Calculated properties

According to r2SCAN, Ni3Hf on amorphous SiO2 (remark: a learned potential made the glass) has an effective work function of 4.176 eV, a work function of the parted electrode of 4.136 eV and a unrelaxed work of separation of 1.256 J/m². According to r2SCAN, the zirconia/largely disordered NiSc interface (remark: a learned potential made the glass; this method failed its lab check) has an effective work function of 3.576 eV. According to r2SCAN, the silica/Ta3Pd interface (remark: a learned potential made the glass) has an effective work function of 4.131 eV and a work function of the parted electrode of 4.098 eV. At the r2SCAN level, the hafnium silicate/iridium interface (remark: a learned potential made the glass; this method failed a lab check: effective work function on HfO₂) shows an effective work function of 5.174 eV. According to r2SCAN, MoTa on amorphous HfO2 (remark: a learned potential made the glass; this method failed a lab check: effective work function on HfO₂) has an effective work function of 3.783 eV. According to r2SCAN, the hafnium oxide/largely disordered NiTl interface (remark: a learned potential made the glass; this method failed its lab check) has an effective work function of 4.161 eV. At the r2SCAN level, crystalline Mo3ZrN4 on amorphous Al2O3 with 7 O/nm² between them (remark: a learned potential made the glass; this method failed its lab check) shows an effective work function of 5.721 eV. At the r2SCAN level, the silica/Lu3Ni interface (remark: a learned potential made the glass) shows an effective work function of 3.212 eV and a work function of the parted electrode of 2.980 eV. At the r2SCAN level, crystalline Hf3Zr on amorphous Al2O3 with 7 O/nm² between them (remark: a learned potential made the glass; this method failed its lab check) shows an effective work function of 3.398 eV. At the r2SCAN level, crystalline Ta3HfC4 on amorphous HfO2 with 2 O/nm² between them (remark: a learned potential made the glass; this method failed its lab check) shows an effective work function of 4.759 eV. According to r2SCAN, the zirconia/crystalline RhW interface, with 4.5 O/nm² at the interface (remark: a learned potential made the glass; this method failed its lab check) has an effective work function of 4.479 eV. At the r2SCAN level, crystalline AlRu on amorphous HfO2 with 4.5 O/nm² between them (remark: a learned potential made the glass; this method failed its lab check) shows an effective work function of 4.253 eV. According to r2SCAN, the hafnium oxide/W3Be interface (remark: a learned potential made the glass; this method failed a lab check: effective work function on HfO₂) has an effective work function of 3.762 eV. At the r2SCAN level, the hafnium oxide/Sr3W interface (remark: a learned potential made the glass; this method failed a lab check: effective work function on HfO₂) shows an effective work function of 3.285 eV. According to r2SCAN, the alumina/tantalum interface (remark: a learned potential made the glass; this method failed a lab check: effective work function on HfO₂) has an effective work function of 3.812 eV. According to r2SCAN, the hafnium silicate/crystalline tungsten mononitride interface, with 7 O/nm² at the interface (remark: a learned potential made the glass; this method failed its lab check) has an effective work function of 5.612 eV. According to r2SCAN, the alumina/iridium interface (remark: a learned potential made the glass; this method failed a lab check: effective work function on HfO₂) has an effective work function of 4.862 eV. At the r2SCAN level, the alumina/zirconium trialuminide interface (remark: a learned potential made the glass; this method failed a lab check: effective work function on HfO₂) shows an effective work function of 3.727 eV. According to r2SCAN, the hafnium oxide/largely disordered Pb3V interface, with 2 O/nm² at the interface (remark: a learned potential made the glass; this method failed its lab check) has an effective work function of 4.438 eV. According to r2SCAN, the silica/bismuth interface (remark: a learned potential made the glass) has an effective work function of 4.065 eV, a work function of the parted electrode of 4.056 eV and a unrelaxed work of separation of 0.052 J/m². According to r2SCAN, crystalline NbVN2 on amorphous HfO2 with 2 O/nm² between them (remark: a learned potential made the glass; this method failed its lab check) has an effective work function of 4.551 eV. At the r2SCAN level, Hf3Ta on amorphous ZrO2 (remark: a learned potential made the glass; this method failed a lab check: effective work function on HfO₂) shows an effective work function of 3.683 eV. At the r2SCAN level, the alumina/Ba3Ti interface (remark: a learned potential made the glass; this method failed a lab check: effective work function on HfO₂) shows an effective work function of 3.287 eV. At the r2SCAN level, the zirconia/crystalline Mo3VN4 interface, with 7 O/nm² at the interface (remark: a learned potential made the glass; this method failed its lab check) shows an effective work function of 4.338 eV.